We ran r²SCAN + one-dimensional multiphonon theory with HSE06 coupling on Re on Ga's site in wurtzite GaN (P63mc) (net spin 1 μB at charge +3 and 2 μB at charge +2) (remark: other routes probably dominate; such values missed their lab check badly, and real capture can be far faster) and found that its electron capture cross section by direct multiphonon emission at 300 K for the defect in charge state +3 is 3.3e-24 cm².

When a substitutional iridium impurity at the hafnium site (IrHf) in monoclinic HfO$_{2}$ (P2$_{1}$/c, no. 14) (spin magnetic moments of 1 and 0 μB in charge states -4 and -5, respectively, metastable in charge state -5) is calculated with DD-r²SCAN + one-dimensional multiphonon theory with HSE06 coupling (remark: one charge is never the lowest (negative U); an unsure charge correction; the repulsion is overstated; depends on where the coupling is taken; such values missed their lab check badly, and real capture can be far faster), the electron capture cross section by direct multiphonon emission at 300 K for the defect in charge state -4 is 3.7e-23 cm².

We ran HISS + one-dimensional multiphonon theory with HSE06 coupling on the vacancy-gallium pair (VC–GaSi) in 4H-SiC (on the hexagonal site of Si and the quasi-cubic site of C, magnetic moment 1 μB at charge 0 and 0 μB at charge -1, metastable configuration at charge 0) (remark: a lower electronic state was found; such values missed their lab check badly, and real capture can be far faster) and found that its electron capture cross section by direct multiphonon emission at 300 K for the defect in charge state 0 is 3.2e-16 cm².

We ran r²SCAN + one-dimensional multiphonon theory with HSE06 coupling on Ga on P's site in zinc-blende InP (F-43m) (net spin 2 μB at charge 0 and 1 μB at charge -1) (remark: the spin is unsure; from an extrapolated curve; other routes probably dominate; depends on where the coupling is taken; such values missed their lab check badly, and real capture can be far faster) and found that its electron capture cross section by direct multiphonon emission at 300 K for the defect in charge state 0 is 1e-20 cm².

We ran r²SCAN + one-dimensional multiphonon theory with HSE06 coupling on the carbon–vacancy pair (VSi–CSi) in Si (spin magnetic moments of 1 and 0 μB in charge states +1 and 0, respectively) (remark: the spin is unsure; may be a broken-symmetry spin state; the carrier changes its orbital on the way; from an extrapolated curve; other routes probably dominate; such values missed their lab check badly, and real capture can be far faster) and found that its electron capture cross section by direct multiphonon emission at 300 K for the defect in charge state +1 is 1.8e-23 cm².

We ran DD-r²SCAN + one-dimensional multiphonon theory with HSE06 coupling on a substitutional lithium impurity at the indium site (LiIn) in cubic In$_{2}$O$_{3}$ (In sublattice position coordinated by 6 O atoms, mean separation 2.19 Å, total spin magnetization 1 μB (charge state -1), 0 μB (charge state -2)) (remark: one charge is never the lowest (negative U); other routes probably dominate; such values missed their lab check badly, and real capture can be far faster) and found that its electron capture cross section by direct multiphonon emission at 300 K for the defect in charge state -1 is 6.4e-19 cm².

We ran DD-r²SCAN + one-dimensional multiphonon theory with HSE06 coupling on the vacancy-silicon pair (VO–SiGa) in ZnGaInO$_{4}$ (P2/m, no. 10) (ordered cation arrangement, at the O site with 2 Ga and 2 Zn nearest neighbours, mean distance 1.99 Å, net magnetization 1 μB in charge state +2 and 0 μB in charge state +1, metastable structure in charge state +2) (remark: one charge is never the lowest (negative U); the pair isn't bound at some charges; from an extrapolated curve; near or past the s-wave limit, so it only shows fast capture; such values missed their lab check badly, and real capture can be far faster) and found that its electron capture cross section by direct multiphonon emission at 300 K for the defect in charge state +2 is 1.2e-12 cm².

When an iridium interstitial defect (Ir$_\text{i}$) in beta-Si$_{3}$N$_{4}$ (spin magnetic moments of 2 and 1 μB in charge states +1 and 0, respectively) is calculated with r²SCAN + one-dimensional multiphonon theory with HSE06 coupling (remark: from an extrapolated curve; depends on where the coupling is taken; such values missed their lab check badly, and real capture can be far faster), the hole capture cross section by direct multiphonon emission at 300 K for the defect in charge state 0 is 2.4e-16 cm².

We ran r²SCAN + one-dimensional multiphonon theory with HSE06 coupling on the hydrogen-arsenic pair (H$_\text{i}$–As$_\text{Si}$) in α-quartz SiO$_{2}$ (P3$_{2}$21, no. 154) (spin magnetic moments of 0 and 1 μB in charge states +2 and +1, respectively) (remark: it has rearranged away from the named sites; one charge is never the lowest (negative U); the pair isn't bound at some charges; one vibration describes it poorly; other routes probably dominate; depends on where the coupling is taken; such values missed their lab check badly, and real capture can be far faster) and found that its electron capture cross section by direct multiphonon emission at 300 K for the defect in charge state +2 is 1.6e-18 cm².

When the oxygen vacancy (VO) in monoclinic Ga$_{2}$O$_{3}$ (O site with 3 Ga ligands, mean bond length 1.87 Å, net spin moment 1 μB when the charge is +1 and 0 μB when it is 0, metastable geometry at charge +1) is calculated with DD-r²SCAN + one-dimensional multiphonon theory with HSE06 coupling (remark: one charge is never the lowest (negative U); from an extrapolated curve; such values missed their lab check badly, and real capture can be far faster), the electron capture cross section by direct multiphonon emission at 300 K for the defect in charge state +1 is 6.9e-16 cm².